zinc-blende Si0.5Ge0.5, v_Ge defect, an ordered alloy, charge -3, spin 1/2, about C2v symmetry, nucleus: Si with 3 Ge at 2.44 to 2.46 Å, 3.1 Å from the atom with the most spin, mean of 2 alike / HSE (remark: a lower, rearranged state exists; the state is in doubt; rough, as it's sensitive to the k-mesh; the isotropic part lacks core polarization) / ²⁹Si HFC A_xx (principal value of smallest magnitude) 26.2 MHz / intermediate-magnitude principal value of the ²⁹Si hyperfine tensor 26.3 MHz / largest-magnitude principal value of the ²⁹Si hyperfine tensor 26.9 MHz
free-electron attachment to gas-phase Al(OSiH3) producing the atomic aluminum anion and neutral SiH3O / ωB97M-V//ωB97X-D3(BJ) (remark: not checked against measurements) / thermochemical onset at 0 K 5.65 eV
quartz (silicon(IV) oxide) [P3_221], Nb_Si defect, net magnetization 0 μB (q = +1), 1 μB (q = 0) / HISS (remark: such values missed their lab check) / emission linewidth at 0 K for hole capture by the 0 charge state 0.67 eV
titanium(III) nitride (TiN) [Fm-3m], iron diffusion by exchange with a vacancy, at a N lattice site with a paired N vacancy, rich limits bounded by the pure elements or by spontaneously forming vacancies, no competing compounds included / RPBE on r2SCAN geometries (remark: the same calculation in r2SCAN missed its lab check; diffusion in real samples may be far faster) / Ti-rich activation energy for diffusion via equilibrium vacancies 2.08 eV / N-rich activation energy for diffusion via equilibrium vacancies 3.84 eV
interstitial Zn in amorphous WN, relaxation started from the biggest holes in the network, averaged over sites / r²SCAN (remark: this method missed its lab check; a learned potential made the glass; the glass settled further at some sites; other atoms move most in some hops; some hops don't start from their lowest state; single hops understate the barrier to diffusion) / lowest single-hop migration barrier 1.23 eV / transition-state solution energy for the easiest hop, relative to bulk zinc 2.22 eV
pair of bare Ru(0001) and, as its reference, amorphous Al2O3 with 7.2 OH/nm², initial uptake of isopropoxodimethylaluminium after the inhibitor bis(dimethylamino)dimethylsilane (100 Pa; a full layer wherever it stays), p_precursor = 10 Pa / transition-state theory on optB88-vdW//r2SCAN+rVV10 (no better than guessing on published processes) (remark: r2SCAN+rVV10 missed its lab check on sticking probabilities; first steps on ideal surfaces, not a film's selectivity; one patch of a glass that a learned potential made; the limits are for a further step that takes 1 s or no time; the slab has a lower form; this approach missed its lab check on selectivity; uptake on Ru(0001) is rough) / lower limit of log_10[R_uptake(Ru(0001))/R_uptake(Al2O3)] at 150 °C -8.5 / upper bound on log10 of the uptake-rate ratio, Ru(0001) to Al2O3, at 150 °C -1.3
interstitial Al in amorphous Y2O3, q = +3, midgap Fermi level, mean over the most stable site in each supercell / PBEsol on r2SCAN geometries (remark: not checked against measurements; a learned potential made the glass; the glass settled further in some cells) / dissolution energy relative to bulk Al -3.27 eV / dissolution energy with respect to a free Al atom -7.07 eV
zinc-blende indium monoarsenide, B_As defect, 1E20 defects/cc, defect charge -2, free-carrier scattering off / r2SCAN + T-matrix and Boltzmann transport (remark: this method missed its lab check on dopants that give free carriers; the defect's scattering is probably a little low; the host's gap nearly or wholly closes in this functional) / average defect scattering rate of 0.5 THz phonons from the force-constant difference alone 0.028 ns⁻¹ / average defect scattering rate of 1 THz phonons from the force-constant difference alone 0.93 ns⁻¹ / average defect scattering rate of 1.5 THz phonons from the force-constant difference alone 21 ns⁻¹ / average defect scattering rate of 2 THz phonons from the force-constant difference alone 53 ns⁻¹
initially clean monoclinic HfO2(-111) with 1.5 HBr per nm² adsorbed, 1.31 nm² surface cell / r2SCAN+rVV10 (remark: from a provisional projection) / initial-state average ICOHP of the back bonds to O left unbroken, for surface Hf that gains 1 added Br neighbors -4.89 eV / mean ICOHP of remaining hafnium–oxygen back bonds after the modification at surface Hf attached to 1 added Br -4.34 eV
polar orthorhombic ZrO2 with Ti substituting for 6.25% of the cations, (001) film, -1% biaxial strain, Zr30Ti2O64 SQS cell, single domain, axis 1 = long axis, axis 3 ∥ P (fluorite reference) / r2SCAN+rVV10 (remark: not checked against measurements) / effective piezoelectric coefficient d33,f of a clamped film along the film normal -4.02 pm/V
electron-impact ion-pair formation from gas-phase CF3CH2CF3 yielding rearranged CF3CH2⁺ and the CF3⁻ anion, parent molecule: 1,1,1,3,3,3-hexafluoropropane / CCSD(T)//ωB97X-D3(BJ) (remark: not checked against measurements) / thermochemical onset at 0 K 11.48 eV
Cl-passivated Si(001)-(2×1), reaction H2(g) + Cl* → H* + HCl(g) (exchange with a surface group; the two bonds swap partners) at a surface Si atom, 2.36 nm² surface cell / r2SCAN+rVV10 / TS distance between the H and Si atoms that become bonded 1.70 Å / TS distance between the H and Cl atoms that become bonded 1.75 Å / R(H-H) in the transition-state geometry, bond broken 0.89 Å / transition-state interatomic distance of the Si–Cl bond broken in the reaction 2.64 Å / lower bound on the magnitude of the imaginary frequency at the transition state 650 cm^-1